First-principles data

According to r2SCAN-L, GaNb2Ti in P4/mmm, no. 123 has a volume of 17 Å³/atom.